Computed values

With PBEsol, we obtain for CsNaZnS2 in C2/c a lowest optical-branch frequency at the BZ center (negative for an imaginary mode) of 29.81 cm^-1.
With PBEsol+D3(BJ), we obtain for xenon tetrafluoride in I4/m, #87 (under 4 GPa) a lowest optical-branch frequency at the BZ center (negative for an imaginary mode) of 176.4 cm^-1.